DFT results

orthorhombic Zr2AuN (Cmcm, orthorhombic) / r2SCAN / ρ_calc: 10.19 g cm⁻³ / formation energy with respect to competing phases: -25 meV/atom / cohesive energy: 6.22 eV per atom / density of states at the Fermi level: 0.26 per eV per atom
monoclinic Li3Cr2VO6 (C2/m, monoclinic) / r2SCAN+U / ρ_calc: 4.26 g cm⁻³ / formation energy with respect to competing phases: 6 meV/atom
trigonal CsIr3O6 (P-31m, trigonal) / r2SCAN / ρ_calc: 7.47 g cm⁻³ / formation energy with respect to competing phases: 83 meV/atom / cohesive energy: 4.86 eV per atom / density of states at the Fermi level: 0.70 per eV per atom
tetragonal KIn4As3Se2 (P-4m2, tetragonal) / r2SCAN+rVV10 / ρ_calc: 5.08 g cm⁻³ / formation energy with respect to competing phases: 28 meV/atom / cohesive energy: 3.24 eV per atom